Simulation summary

HfZrO4 (P-1), Pt on Hf's site, an ordered alloy / G0W0 from r2SCAN + r2SCAN relaxation energies (remark: spin-orbit coupling matters here, and is left out; less sure for a partly filled d or f shell; the host's gap may be too narrow; not converged with the cell's size; not checked against measurements) / (0/+) charge transition level above the VBM 0.67 eV / (2−/0) charge transition level above the VBM 2.97 eV / (4−/2−) charge transition level above the VBM 4.78 eV
InP(110) clean surface, reaction Mg(C5H5)2(g) → MgC5H5* + C5H5* (dissociative adsorption; MgC5H5 goes to the In atom and C5H5 to the P atom) at two top atoms that face each other across a trough (bare In and bare P), 1.47 nm² cell / rev-vdW-DF2//r2SCAN+rVV10 (remark: r2SCAN+rVV10 missed its lab check on barriers; a lower path may exist) / activation barrier from an intermediate 1.12 eV / TS energy vs. separated reactants 0.17 eV / reverse barrier relative to an intermediate state 0.25 eV / overall kinetic barrier (largest cumulative energy climb between any state and a later one) 1.12 eV
GaN in the NaCl (B1) structure containing 4.17% strontium and 4.17% silicon on the metal sites, stress-free, one quasi-random Ga44Sr2Si2N48 cell / HSE06 on r2SCAN+rVV10 geometries (remark: not checked against measurements) / E_VBM − E_VBM(wurtzite), aligned at the anions 0.04 eV / lowest unoccupied level relative to that of the wurtzite phase, aligned at the anions -1.29 eV
Cl_O in low-density a-InGaZnO₄ (4.75 g/cm³), at an O site originally bonded to Zn at 2.06 Å, In at 2.07 Å, In at 2.09 Å, Fermi level at the conduction band minimum, against ½Cl2 and ½O2 / HISS (remark: a learned potential made the glass; not checked against measurements; one site in one model; includes a lasting rearrangement of the glass) / energy of formation for charge state +1 1.47 eV
As3≡Ga• dangling bond near the HfO₂/GaAs(110) interface, 1.0 Å into the GaAs from interface 1, the upper (110) face of GaAs against HfO2, total charge +1, reaction: Ga-H → bare Ga + H in a nearby bond / r2SCAN + transition-state theory with a kT/h prefactor (remark: one path at one site in one model; the bonds that change differ from those named; not checked against measurements) / decadic logarithm of the ZPVE-corrected rate constant of the reverse reaction in s⁻¹ at 125 °C 10.1 / decadic logarithm of the ZPVE-corrected rate constant of the reverse reaction in s⁻¹ at 400 °C 11.5
a-Ga-Zn-O (cation ratio Ga:Zn = 1:2), Zn atom (bonded to 4 O; 3.63 Å from the defect) at an O vacancy holding two H (charge +2; as one H on metal and a hydroxyl; the missing O was bonded to 2 Ga and 1 Zn; nearest metals Ga at 1.9 Å, Ga at 1.9 Å, Ga at 2.9 Å, Zn at 3.0 Å and Zn at 3.3 Å) / r2SCAN (remark: such values missed their lab check; a learned potential made the glass) / ⁶⁷Zn quadrupole coupling constant (C_Q) 31.2 MHz / quadrupolar asymmetry parameter ηQ 0.74
O vacancy with added H and NH2 near the interface of SiO2 on Si(001) (model 2), 0.8 Å into the Si from interface 1 / r2SCAN (remark: one site in one model; this method missed its lab check) / length of the Si-H bond, charge 0 1.514 Å / silicon–hydrogen harmonic stretching wavenumber, charge state 0 2013 cm^-1 / anharmonic Si-H stretch wavenumber, charge state 0 1932 cm^-1 / harmonic ν(Si-D) at q = 0 1449 cm^-1 / anharmonic Si-D stretching frequency, charge state 0 1406 cm^-1
a-In-Ga-O (cation ratio In:Ga = 3:1), O atom (bonded to 1 In and 2 Ga; to 2 In and 2 Ga without the defect; 2.60 Å from the defect) at an O vacancy (charge +2; the missing O was bonded to 3 In and 1 Ga; nearest metals In at 2.1 Å, In at 2.2 Å, In at 2.6 Å, Ga at 2.6 Å and In at 3.6 Å) / HSE06 on r2SCAN geometries (remark: such values missed their lab check; a learned potential made the glass) / ¹⁷O C_Q 5.23 MHz
wurtzite GaN (P63mc), Fe on Ga's site next to P on N's site, charge -1, spin 2, about Cs symmetry, nucleus: Ga with 4 N at 1.95 Å, 4.74 Å from the atom with the most spin / DD-PBE0 on HSE06 geometries / nuclear quadrupole coupling constant (NQCC) of gallium-69 1.05 MHz / site spin magnetisation (Voronoi-cell integration) 0.007 electrons
sphalerite-type CdTe, Ta_Cd, net spin 1 μB at charge +2 and 2 μB at charge +1 / DD-r2SCAN (remark: such values missed their lab check) / reorganisation energy λ for q = +2, starting at the q = +1 equilibrium geometry 0.25 eV / Huang–Rhys factor S for relaxation in charge state +2 from the geometry of charge state +1 17 / effective phonon energy at charge +2, +2/+1 configuration coordinate 14 meV / reorganisation energy λ for q = +1, starting at the q = +2 equilibrium geometry 0.26 eV / Huang–Rhys factor S for relaxation in charge state +1 from the geometry of charge state +2 17 / effective phonon energy at charge +1, +2/+1 configuration coordinate 15 meV
Ir(acac)3 adsorbed on Ir(111) precovered with 3.7 CO per nm², 1.61 nm² cell, acac: acetylacetonate / rev-vdW-DF2 / shortest adsorbate-to-substrate C–Ir bond distance 2.15 Å / shortest adsorbate-to-substrate O–Ir bond distance 2.11 Å / longest C-C bond length in the adsorbate 1.52 Å / longest iridium-oxygen bond length in the adsorbate 2.08 Å / longest carbon-oxygen bond length in the adsorbate 1.44 Å
gas-phase abstraction Cu(P(CH3)3)(acac) + H → Cu(CH3C(O)CHC(CH2)O)(P(CH3)3) + H2, acac: acetylacetonate / ωB97X-D3(BJ) / reaction entropy ΔSr (298 K, 1 bar) 18.2 J/(mol K) / zero-point energy correction to the reaction enthalpy -8.8 kJ mol⁻¹
initially clean Ge(100)-p(2×2) with buckled dimers after adsorption of 6.3 HCl molecules per nm², removal of one surface atom as GeCl4(g), 1.28 nm² cell / RPBE//r2SCAN+rVV10 (remark: not checked against measurements; a rebuilt layer, which a real surface needn't reach; an upper bound) / ΔE_removal at the most favorable site found, with any ligands drawn from the surface 2.26 eV
diamond cubic Si, Te_Si-In_Si associate, charge 0, spin 1/2, about C3v symmetry, nucleus: Si with 3 Si at 2.33 to 2.34 Å and 1 Te at 2.61 Å, with the most spin, mean of 3 alike / DD-PBE0 on HSE06 geometries (remark: the cell is far too small for this state; the isotropic part lacks core polarization) / ²⁹Si isotropic hyperfine coupling constant -9.35 MHz / axial component b of the ²⁹Si hyperfine tensor (A∥ = a + 2b) -8.14 MHz
zinc blende GaP, Si_Ga-N_P associate, charge 0, C3v symmetry, local vibrational mode: the 2nd highest of 2, shared by the defect's N and Si, 2-fold degenerate / r2SCAN / ²⁸Si→³⁰Si isotope shift of the harmonic frequency for the defect's Si atom -6.2 cm^-1 / harmonic ¹⁴N → ¹⁵N isotope shift for the defect N atom -3.1 cm^-1
Ga+P co-substituted Hf₀.₅Zr₀.₅O₂ with the tetragonal P42/nmc structure (cation-site fractions: 6.25% Ga, 6.25% P), stress-free, one quasi-random Hf14Zr14Ga2P2O64 cell / r2SCAN (remark: the same calculation in r2SCAN+rVV10 missed its lab check; the tetragonal cell is distorted, and is tetragonal only on average) / energy relative to the polar o-phase (Pca2_1) -86.6 meV per formula unit